Formula, Symmetry, Theory, Hyperbolic bandwidth [eV], Mean imaginary part of the interband dielectric function from 800 to 2500 nm
MgAu3Al2, P4/mmm, r²SCAN, 0.00, 46
Pd6SnTe, P4/mmm, r²SCAN, 0.00, 36
DyNi2Si2, I4/mmm, r²SCAN, 0.00, 28
Mg5InGa6, Immm, r²SCAN, 0.00, 48
Ba2MgIn7, P-4m2, r²SCAN, 0.00, 28
Sr2Cu2Ga, C2/c, r²SCAN, 0.00, 37
La5Ru2Sn, I4/mcm, r²SCAN, 0.00, 36
CoNi2Zn, Pmmm, r²SCAN, 0.00, 39
CaIn6Ga2, C2/m, r²SCAN, 0.00, 82
Ba2MgRh4Sn3, P-4m2, r²SCAN, 0.00, 34
Sc2Fe3Co, P6_3/mmc, r²SCAN, 0.00, 46
Fe5Ni, P4/mmm, r²SCAN, 0.00, 21